DFT results

Crystal & Space group & System & Method & Remark & Result \\
\hline
Ni$_2$CoTi$_2$Si$_{10}$ & R$\bar{3}$m, No. 166 & neutral Ti-on-Si antisite defect (next to 1 Ni, 3 Si and 3 Ti), calculated in a cell of 45 atoms & HSE06 & - & density of electronic states g(E) within roughly 0.4 eV on either side of the Fermi level 0.243 states/eV per atom; spin polarization near the Fermi level -5.30 %; total magnetization of the cell 3.354 μB; maximum spin magnetic moment on a single atom 1.435 μB \\
ordered W$_{0.5}$Mo$_{0.5}$S$_{0.5}$Se$_{1.5}$ & - & two-dimensional crystal & r²SCAN & doubtful & conduction band minimum below the vacuum level 4.10 eV \\
CsBC$_4$N$_4$ & C2/c, No. 15 & Ge-on-B substitution, 1 out of 4 & r²SCAN & - & substitution energy E$_{sub}$ 4.48 eV \\
TlAcSe$_2$ & R$\bar{3}$m, No. 166 & - & HSE06 & - & lattice parameter a 4.560 Å; unit-cell parameter c 23.10 Å; D$_{calc}$ 7.058 g/cm^3; nearest-neighbor distance averaged over all atoms 3.194 Å; minimum distance between any two atoms 3.119 Å \\